Calculated properties

| Compound | Symmetry | Theory | Result |
|---|---|---|---|
| EuBi2S4 | Pnma | DFT-r2SCAN | mean Bader charge on europium atoms 1.55 e; mean Bader charge on bismuth atoms 1.36 e; mean Bader charge on sulfur atoms -1.07 e |
| orthorhombic CdCu$_2$GeTe$_2$Se$_2$ | Fmm2, #42 | r2SCAN+rVV10 | mean Bader charge on copper atoms 0.32 e; mean Bader charge on cadmium atoms 0.68 e; mean Bader charge on germanium atoms 0.68 e; mean Bader charge on tellurium atoms -0.35 e; mean Bader charge on selenium atoms -0.65 e |
| monoclinic gold tin antimonide (Au$_2$Sn$_2$Sb) | Cc, #9 | r2SCAN+rVV10 | mean Bader charge on gold atoms -0.80 e; mean Bader charge on tin atoms 0.63 e; mean Bader charge on antimony atoms 0.34 e |
| MgZn2-type Fe$_2$Zr | - | DFT-r2SCAN | mean Bader charge on zirconium atoms 1.32 e; mean Bader charge on iron atoms -0.66 e |
| orthorhombic La$_3$Te$_4$Br | Pnma, #62 | r2SCAN+rVV10 | mean Bader charge on lanthanum atoms 1.76 e; mean Bader charge on tellurium atoms -1.13 e; mean Bader charge on bromine atoms -0.73 e |
| orthorhombic intermetallic Ba$_2$SrPd$_2$ | Immm, #71 | DFT-r2SCAN | mean Bader charge on barium atoms 1.01 e; mean Bader charge on strontium atoms 1.16 e; mean Bader charge on palladium atoms -1.59 e |
| orthorhombic erbium cobalt telluride (Er$_6$CoTe$_2$) | Amm2, #38 | r2SCAN+rVV10 | mean Bader charge on erbium atoms 0.97 e; mean Bader charge on cobalt atoms -2.39 e; mean Bader charge on tellurium atoms -1.72 e |
| orthorhombic intermetallic Ca$_2$Ni$_5$Zn$_5$ | Pmmm, #47 | DFT-r2SCAN | mean Bader charge on calcium atoms 1.37 e; mean Bader charge on nickel atoms -0.44 e; mean Bader charge on zinc atoms -0.11 e |